Calculated properties

## Ba2F6Mg (space group P-3m1), hydrogen at the fluorine position, 1/18 substitution
HSE06 results
calculated largest gap near E_F: 6.924 eV
calculated highest occupied to lowest unoccupied eigenvalue gap: 6.924 eV

## CHf2In MAX phase (space group P6_3/mmc), tantalum at the hafnium position, Ta doping level: 6.25%
r2SCAN results
lattice parameter along the a axis: 3.302 Å
lattice parameter c: 14.72 Å
average distance from the dopant site to its 3 nearest neighbors: 2.195 Å
volumetric strain based on volume per atom: -0.855 %

## In2Mg6Pt (space group P31m), cadmium at the indium position, 1/12 substitution
r2SCAN+SOC results
average DOS within approximately ±0.4 eV of the Fermi level: 0.334 states/eV per atom

## As4GaIn5Sb2 (space group Pmm2), aluminum at the indium position (site 1 of 5), 1/10 substitution
HSE06 results
substitutional energy: -0.4 eV

## LiLuNiSn (space group F-43m), strontium at the lutetium position, 1/8 substitution
r2SCAN+rVV10+SOC results
calculated largest gap near E_F: 0.439 eV
calculated highest occupied to lowest unoccupied eigenvalue gap: 0.000 eV

## FKNb2O6Sr (space group Immm), neutral niobium vacancy, 44 atoms per supercell, pure elements as reference
PBEsol results
defect formation enthalpy ΔH_f: 12.5 eV

## HfSe (space group I41md), (100) surface, 7.0 Å film
TASK results
WF: 3.9 eV

## MoTa(110) surface (space group I4/mmm), d_slab = 11.2 Å
r2SCAN results
surface energy: 3.5 J/m²

## BiO6ScSr2 (space group R-3)
MVS results
electron effective mass m*: 0.65 mₑ

## ScNiAl (space group P31m), neutral Ni vacancy (9-fold site), 27-atom cell
r2SCAN+rVV10 results
average DOS within approximately ±0.4 eV of the Fermi level: 0.664 states/eV per atom

## AgCd2InS4 (space group I-42m), Ti substituting for In, 1 in 5
HSE06 results
remark: doubtful
calculated largest gap near E_F: 1.294 eV

## MoRu5Ta2W2 (space group P2/m), neutral ruthenium vacancy (next to 2 Mo, 5 Ru, 2 Ta and 4 W), periodic cell with 30 atoms
r2SCAN+SOC results
average DOS within approximately ±0.4 eV of the Fermi level: 0.568 states/eV per atom

## FeHf3Se2Zr3 (space group P31m)
AM05 results
remark: doubtful: it includes the strain energy of another functional's geometry
E_f: -0.7 eV atom⁻¹

## Y2PdCu3Ga4 (space group P-4m2), neutral Y vacancy, 30-atom cell, from the pure elements
r2SCAN results
defect formation enthalpy ΔH_f: 4.1 eV

## Au5Zn2(001) surface (space group C2/c), d_slab = 3.7 Å
HSE12 results
remark: doubtful: it includes the strain energy of another functional's geometry
surface energy: 1.0 J/m²

## AgMg4Sc3 (space group P4/mmm), hafnium at the scandium position (14-fold site), 1/12 substitution
AM05 results
average DOS within approximately ±0.4 eV of the Fermi level: 0.845 states/eV per atom